InZr3CN (P-3m1, No. 164), neutral vacant zirconium site (Va(Zr)) (next to 3 C), supercell of 36 atoms by r2SCAN+D3(BJ)-ATM → density of states within about 0.4 eV of the Fermi level 0.417 states/eV per atom